Computed values

When a vacuum-separated ZrO₂ (100) slab containing 6 cation planes and constructed from the non-centrosymmetric orthorhombic structure (space group Pca2_1) (polar axis c, 1×2 cell, bare, doped with 1 Y for Zr and 1 interstitial H per 51 Å² cell, dopants in the outermost cation layer) is calculated with r2SCAN+rVV10 (remark: not checked against measurements; the doped film is only metastable), the site-averaged yttrium effective coordination number is 4.2, the mean Y bond distance is 2.182 Å, the average q_Bader(Y) is 2.24 e, the shortest Y–H distance is 3.01 Å and the bond-vector change averaged over bonds far from the dopants is 0.01 Å.

When a free-standing (111) film of 6 cation layers cut from polar orthorhombic (Pca21) HfO2 (polar axis c, 1×2 cell, with 2 × (OH⁻ added on the positive face and H⁺ added on the negative face), doped with 2 Y for Hf and 1 O vacancy per 90 Å² cell, dopants in the outermost cation layer at the polarization's positive face) is calculated with r2SCAN+rVV10 (remark: not checked against measurements), the site-averaged yttrium effective coordination number is 5.95, the mean Y bond distance is 2.310 Å, the average q_Bader(Y) is 2.27 e, the min. Y–Y pair distance is 7.22 Å, the d_min(Y–V_O) is 3.63 Å and the bond-vector change averaged over bonds far from the dopants is 0.00 Å.